Computed values

| compound | symmetry | method | remark | mixing enthalpy with respect to Cmcm MgGeO3 and Cmcm MgSnO3 [meV/atom] |
|---|---|---|---|---|
| Mg2SnGeO6 | C2/m | SevenNet-0 (machine-learned potential) | doubtful: the cell and its end members may not have kept one structure | 6.516 |